Formula	Space group	Method	Result
MgHg(SO₄)₂	#12	r2SCAN shifted to the HSE06 gap	refractive index along the b axis at 589 nm 1.64; RI at 589 nm (9° from the c axis) 1.67; refractive index at 589 nm nearly parallel to a* 1.74
V4InC2As	P-6m2	r2SCAN meta-GGA	total magnetic moment per atom 0.00 μB per atom
BiCu3O2(SeO3)2Br	Pmmn	r2SCAN+U+rVV10	EFG Vzz (Bi) -38.2 ×10²¹ V/m²; EFG asymmetry (Bi) 0.82; magnitude of e²qQ/h at the Bi site 390 MHz; highest Bi NQR frequency 61.3 MHz; EFG Vzz (Se) -37.0 ×10²¹ V/m²; EFG asymmetry (Se) 0.09
zinc monoxide	#156	GW (G₀W₀@r2SCAN)	quasiparticle residue at the top of the valence band 0.75; QP weight at the CBM 0.82
Sc2Ni2Ga	C2/c	r2SCAN meta-GGA	Sc 3d electron count per atom (filled states) 1.8; Sc 3d-band center vs. EF (occupied states) -2.04 eV; Ni 3d electron count per atom (filled states) 8.9; Ni 3d-band center vs. EF (occupied states) -2.19 eV; Ga 4s electron count per atom (filled states) 1.3; Ga 4s-band center vs. EF (occupied states) -7.10 eV
Hf₂FeIr	#225	r2SCAN meta-GGA	elastic constant C11 294 GPa; elastic constant C12 134 GPa; elastic constant C44 71.5 GPa
Mg₂InVN₄	#31	r2SCAN+SOC	valence-band spin splitting Δv 0.00 meV; spin-splitting energy ΔE (CB) 3 meV
Sc4AgZnGa2	R-3m	r2SCAN meta-GGA	formation enthalpy -0.52 eV atom⁻¹
tetraphosphorus hexasulfide	#14	r2SCAN+rVV10	energy above the ground-state hull 10 meV atom⁻¹; atomisation energy per atom 3.47 eV atom⁻¹; D_calc 2.24 g/cc
Sc₂Hf₂Rh₃	#166	r2SCAN meta-GGA	Re εr at 633 nm wavelength 2.4; dielectric loss factor ε″ at 633 nm wavelength 18
RbTiSbO₄	#11	r2SCAN meta-GGA	energy above the ground-state hull 50 meV atom⁻¹; atomisation energy per atom 5.10 eV atom⁻¹; D_calc 3.98 g/cc; energy of formation including the spin-orbit interaction -2.335 eV atom⁻¹
K₂MnH₅	#123	r2SCAN meta-GGA	total magnetic moment per atom 0.00 μB per atom
YMg₃Ag₂	#12	r2SCAN meta-GGA	interband contribution to ε2 at 0.5 eV 112; interband contribution to ε2 at 0.75 eV 64; interband contribution to ε2 at 1 eV 36; interband contribution to ε2 at 1.25 eV 24; interband contribution to ε2 at 1.5 eV 19; interband contribution to ε2 at 2 eV 15
Zr₄Fe₄Ge₇	#139	r2SCAN meta-GGA	PDOS(EF) of zirconium 4d orbitals per eV per atom of Zr 0.63; PDOS(EF) of iron 3d orbitals per eV per atom of Fe 0.73; PDOS(EF) of germanium 4s orbitals per eV per atom of Ge 0.014; PDOS(EF) of germanium 4p orbitals per eV per atom of Ge 0.12
TlCdAsCl6	P312	r2SCAN+rVV10	centre of gravity of the occupied As 4s states with respect to the top of the valence band -9.38 eV; As 4p electron count per atom (filled states) 2.2; Cl 3p electron count per atom (filled states) 5.5; centre of gravity of the occupied Cl 3p states with respect to the top of the valence band -2.44 eV
Na₂VCl₅	#12	r2SCAN+U+rVV10	formation enthalpy -1.73 eV atom⁻¹